Calculated properties

reaction of Al(N(CH3)2)3* with NiCl2* to form Al(N(CH3)2)3Cl* and NiCl* on Al-terminated Ni2Al3(10-11); r²SCAN+rVV10//rev-vdW-DF2 (remark: this method puts whole depositions too far uphill); surface reaction energy ΔE, each adsorbate in its own cell 0.12 eV
cyclo[CCCH2CH2CCHCH2CH2](ads) + O(ads) → cyclo[CCCH2CH2CCCH2CH2](ads) + OH(ads) on Ir(100); r²SCAN+rVV10//rev-vdW-DF2 (remark: not checked against measurements); surface reaction energy ΔE, each adsorbate in its own cell -0.54 eV
surface reaction CH3OH* → CH2OH* + H* over Ru(0001) in the presence of 2.5 adsorbed acac groups per nm², 1.59 nm² cell, acac: acetylacetonate; rev-vdW-DF2 (remark: not checked against measurements); surface reaction energy ΔE, each adsorbate in its own cell -0.08 eV
SiH2I2* → SiHI2* + H* on CoSi(100) (Co/Si-terminated) with 2.6 nm⁻² of preadsorbed acetylacetonate, 1.56 nm² cell, acac: acetylacetonate; RPBE//rev-vdW-DF2 (remark: not checked against measurements; it may split as it lands); surface reaction energy ΔE, each adsorbate in its own cell 0.02 eV
reaction Al(N(CH3)2)I* → AlI* + N(CH3)2* on Al/Cu-terminated η2-CuAl(001) (axes b < c < a); RPBE//rev-vdW-DF2 (remark: this method puts whole depositions too far uphill); surface reaction energy ΔE, each adsorbate in its own cell 0.52 eV
amorphous Zr2Al2O7 network, reaction Al-O + H2 → Al-H + H-O of one molecule with one Al-O bond, mean over 3 typical bonds; rev-vdW-DF2 on r²SCAN+rVV10 geometries (remark: the same calculation in r2SCAN+rVV10 missed its lab check on reaction energies; a learned potential made the glass; the search is unsure in glasses with a metal; many such bonds gave no path; at some sites the attacked bond doesn't fully break); reaction energy ΔE referenced to the isolated molecule and the bare glass, negative if favorable 1.39 eV
cleavage of SiH3Cl* into SiH3* + Cl* on a NbSi2(10-12) slab terminated by Si and pre-covered by 7.8 CH3O per nm², 1.53 nm² cell; optB88-vdW//rev-vdW-DF2 (remark: not checked against measurements; the surface itself rearranges; an adsorbed state may be short-lived; it may split as it lands; the layer rearranges into a higher form than its reference, and a lower one may exist); surface reaction energy ΔE, each adsorbate in its own cell 0.55 eV
the reaction MoH2Cp2* → MoHCp2* + H* on Mo(110); RPBE//rev-vdW-DF2 (remark: this method puts whole depositions too far uphill; an adsorbate's ring lies on the surface, and has nearly left its metal); surface reaction energy ΔE, each adsorbate in its own cell -0.21 eV
hydroxyl-covered wurtzite ZnO(0001) bearing 5.6 μ-OH per nm², etch step *Zn + *OH + HF(g) + H2O(g) → *Zn-F + H2O(g) + H2O(g) (HF turning OH into H2O, with H2O as the proton's relay), 1.08 nm² cell; HSE06-D3(BJ)//r²SCAN+rVV10 (remark: not checked against measurements; the polar slab has an unscreened field); ΔE_rxn (separated reactants → separated products, best site found) -0.48 eV
hydroxylated anatase TiO2(001) (4.7 terminal OH nm⁻²), reaction O-H* + O-Ti(OMe)3* → (O)2Ti(OMe)2* + MeOH (later ligand exchange; following O-H* + Ti(OMe)4 → O-Ti(OMe)3* + MeOH; the grafted Ti is bonded to one O and one OH of the surface), 1.28 nm² cell; RPBE//r²SCAN+rVV10 (remark: not checked against measurements; may be largely strain); energy change of reaction up to the adsorbed products 0.97 eV
dissociation CH2CO* → CH2* + CO* on the Si-terminated RhSi(011) surface (MnP structure, axis setting b < a < c) precovered with 15.2 Si atoms per nm², 1.58 nm² cell; RPBE//rev-vdW-DF2 (remark: not checked against measurements; an adsorbed state may be short-lived; the surface itself rearranges); surface reaction energy ΔE, each adsorbate in its own cell 0.49 eV
dimerized Si(100)-(2×1) with one terminal Si-F bond per dimer atom, etch step F(g) → F (on the site's neighbour Si), with the surface's Si-Si parted (the first reaction of F• near the Si-Si back bond of (*Ge)(*Si)(*SiF)SiF; Ge in place of one of the site's Si neighbours), 1.18 nm² cell; r²SCAN+rVV10 (remark: not checked against measurements); reaction energy from separated reactants to product -3.35 eV
decomposition of surface-bound BHCl2 to surface-bound BHCl and chlorine adatom on Rh(100); RPBE//rev-vdW-DF2 (remark: not checked against measurements); surface reaction energy ΔE, each adsorbate in its own cell -0.31 eV
the reaction Al(CH3CH(CH2)CH3)2* → Al(CH3CH(CH2)CH3)* + CH3CH(CH2)CH3* on Al/Cu-terminated θ-CuAl2(101); RPBE//rev-vdW-DF2 (remark: this method puts whole depositions too far uphill); surface reaction energy ΔE, each adsorbate in its own cell -0.27 eV
H/Ge(001)-(2×1), H-covered everywhere but the reaction site, reaction CH3* + H* → CH4(g) (recombinative desorption) at neighbouring atoms of two dimers in one row (Ge-CH3 and Ge-H), 2.56 nm² cell; r²SCAN+rVV10 (remark: not checked against measurements); energy of reaction to the separated products 1.30 eV; energy change of reaction up to the adsorbed products 1.15 eV; product desorption energy 0.15 eV
the reaction CHNH* → CH* + NH* on Al-terminated D023-ZrAl3(110); rev-vdW-DF2 (remark: not checked against measurements); surface reaction energy ΔE, each adsorbate in its own cell -0.94 eV
amorphous As2Se3 network, reaction Se-Se + HCl → Se-Cl + H-Se of one molecule with one Se-Se bond, at one 2.35 Å bond picked as typical, with the attacked Se bonded to 1 Se and 1 As, and the leaving Se to 1 Se and 1 As at an angle of 103° to the bond; r²SCAN+rVV10 (remark: this method missed its lab check on reaction energies; a learned potential made the glass); reaction energy ΔE referenced to the isolated molecule and the bare glass, negative if favorable 1.05 eV
reaction Hf(CH3O)(MeCp)2(CH3)* + H* → Hf(MeCp)2(CH3)* + CH3OH* on Hf/N-terminated HfN(100); optB88-vdW//rev-vdW-DF2 (remark: this method puts whole depositions too far uphill); surface reaction energy ΔE, each adsorbate in its own cell 1.83 eV
amorphous LaAlO3 network, reaction La-O + CH3OH → La-OCH3 + H-O of one molecule with one La-O bond, at one 2.79 Å bond picked for a low transition state, with the attacked La bonded to 6 O, and the leaving O to 4 La at angles of 87°, 127° and 130° to the bond; PBE0-D3(BJ) on r²SCAN+rVV10 geometries (remark: the same calculation in r2SCAN+rVV10 missed its lab check on reaction energies; a learned potential made the glass; other bonds change too; the search is unsure in glasses with a metal; the molecule falls apart with no barrier; the attacked bond doesn't fully break); reaction energy ΔE referenced to the isolated molecule and the bare glass, negative if favorable -1.15 eV
β-Si3N4(0001) with 6.0 NH2 and 6.0 NH per nm², etch step (*N)2(*NH)Si(NH2) + HF(g) → (*N)(*NH)SiF(NH2) + *NH (HF breaking the Si-N back bond (to *N), with a neighbouring group of the surface as the proton's relay), 1.50 nm² cell; rev-vdW-DF2//r²SCAN+rVV10 (remark: not checked against measurements); reaction energy from the separated reactants to the product -0.10 eV; reaction energy ΔE = E(product) − E(separated reactants), most favorable site found -0.27 eV
amorphous La2Hf2O7 network, reaction Hf-O + H2O → Hf-OH + H-O of one molecule with one Hf-O bond, at one typical bond; rev-vdW-DF2 on r²SCAN+rVV10 geometries (remark: the same calculation in r2SCAN+rVV10 missed its lab check on reaction energies; a learned potential made the glass; the search is unsure in glasses with a metal; many such bonds gave no path; the energy may include a settling of the glass); reaction energy ΔE referenced to the isolated molecule and the bare glass, negative if favorable -0.28 eV
SiClCH3* dissociation to SiCH3* and Cl* on NiSi(010) with mixed Ni/Si termination (indexed with b < a < c); optB88-vdW//rev-vdW-DF2 (remark: not checked against measurements); surface reaction energy ΔE, each adsorbate in its own cell -0.21 eV
the reaction SiCl4* → SiCl3* + Cl* on Si/Ti-terminated Ti5Si3(0001); rev-vdW-DF2 (remark: not checked against measurements; the program warned about an electronic state); surface reaction energy ΔE, each adsorbate in its own cell -2.46 eV
reaction Ni(tmeda)Cl* + AlH(CH3)2Cl* → NiH(tmeda)Cl* + Al(CH3)2Cl* on Al-terminated NiAl(100), tmeda: tetramethylethylenediamine; r²SCAN+rVV10//rev-vdW-DF2 (remark: this method puts whole depositions too far uphill; a bond is so stretched that an adsorbate may be little more than its pieces); surface reaction energy ΔE, each adsorbate in its own cell -0.32 eV
amorphous GeO2 network, reaction Ge-O + HBr → Ge-Br + H-O of one molecule with one Ge-O bond, lowest found in a search over such bonds; r²SCAN on r²SCAN+rVV10 geometries (remark: the same calculation in r2SCAN+rVV10 missed its lab check on reaction energies; a learned potential made the glass; the attacked bond doesn't fully break); reaction energy ΔE referenced to the isolated molecule and the bare glass, negative if favorable -0.82 eV
amorphous Al3O3N network, reaction Al-O + HCl → Al-Cl + H-O of one molecule with one Al-O bond, mean over 3 typical bonds; PBE0-D3(BJ) on r²SCAN+rVV10 geometries (remark: the same calculation in r2SCAN+rVV10 missed its lab check on reaction energies; a learned potential made the glass; the search is unsure in glasses with a metal; many such bonds gave no path; at some sites the attacked bond doesn't fully break); reaction energy ΔE referenced to the isolated molecule and the bare glass, negative if favorable 2.19 eV
SiO2(101) surface (α-cristobalite) bearing 4.9 OH/nm² as single silanols, reaction O-Mg(C5H5)* + O3 → O-Mg(C5H5O3)* (oxidant's insertion; following O-H* + MgCp2 → O-Mg(C5H5)* + CpH; the grafted Mg is bonded to one O and one OH of the surface), 1.63 nm² cell; rev-vdW-DF2//r²SCAN+rVV10 (remark: not checked against measurements; other bonds change too); reaction energy relative to the separated reactants -2.93 eV
otherwise clean GaSb(110), reaction Cl* + H* → HCl(g) (recombinative desorption) at two top atoms that face each other across a trough (Ga-Cl and Sb-H), 1.58 nm² cell; RPBE//r²SCAN+rVV10 (remark: not checked against measurements); energy of reaction to the separated products 0.40 eV; energy change of reaction up to the adsorbed products 0.38 eV; product desorption energy 0.02 eV
reaction Zr(cyclo[CCHCHCHCH])(CH3)2(Cp)* → Zr(CH3)2(Cp)* + cyclo[CCHCHCHCH]* on Si-terminated ZrSi2(021) (axes c < a < b); rev-vdW-DF2 (remark: this method puts whole depositions too far uphill); surface reaction energy ΔE, each adsorbate in its own cell -0.13 eV
surface reaction SiH3F(a) → SiH2F(a) + H(a) on the Si termination of HfSi(210) (unit cell axes b < c < a); optB88-vdW//rev-vdW-DF2 (remark: not checked against measurements); surface reaction energy ΔE, each adsorbate in its own cell 0.23 eV
the reaction NH3* + F* → NH2* + HF* on Si/Ti-terminated C54-TiSi2(131) (axes a < b < c); rev-vdW-DF2 (remark: not checked against measurements); surface reaction energy ΔE, each adsorbate in its own cell 1.53 eV
splitting of adsorbed Si3H8 into adsorbed SiH3SiH2SiH2 and one hydrogen adatom on Si-terminated TaSi2(10-12) with silicon predeposited at an areal density of 11.8 atoms/nm², 1.53 nm² cell; optB88-vdW//rev-vdW-DF2 (remark: not checked against measurements); surface reaction energy ΔE, each adsorbate in its own cell -1.13 eV